LiSr3TaO6 [R-3c]
functional: r²SCAN
static dielectric constant: 20.6

Au2In2Se3S [C2]
functional: r2SCAN and r2SCAN+rVV10
static dielectric constant: 12.7

ThNCl [P4/nmm]
functional: r²SCAN
static dielectric constant: 22.6

Ba2BiVO6 [Cmc21]
functional: r²SCAN
static dielectric constant: 12.5
expt.: Ba2BiVO6 (monoclinic): static permittivity 25 (ceramic, 298 K, approximate value)

K2Pb3(CO3)3F2 [P63/mmc]
functional: r2SCAN and r2SCAN+rVV10
static dielectric constant: 24.8

AgZn2GaSe4 [I-42m]
functional: r²SCAN
static dielectric constant: 10.0

HfTiO4 [P-1]
functional: r²SCAN
static dielectric constant: 24.3
expt.: HfTiO4 (Pbcn): static permittivity 33.3 (ceramic, quenched (high) form)

KPt2Se3 [R-3m]
functional: r2SCAN and r2SCAN+rVV10
static dielectric constant: 11.1

ordered Ge0.25Si0.75 [P-4m2]
functional: r²SCAN
static dielectric constant: 12.3

Gd2W3O12 [Pbcn]
functional: r2SCAN and HSE06
static dielectric constant: 6.3

plumboselite (Pb3O2(SeO3)) [Cmc21]
functional: r2SCAN and r2SCAN+rVV10
static dielectric constant: 19.5

CuAuGa2O4 [P-6m2]
functional: r²SCAN
static dielectric constant: 10.9

BaCrF4 [I4/mcm]
functional: r2SCAN+U and HSE06
static dielectric constant: 6.8

La2ScSbO7 [Imma]
functional: r²SCAN
static dielectric constant: 19.8

LiZnPO4·H2O [Pna21]
functional: r²SCAN
static dielectric constant: 5.4

Gd6WO12 [R-3]
functional: PBEsol+U
static dielectric constant: 23.5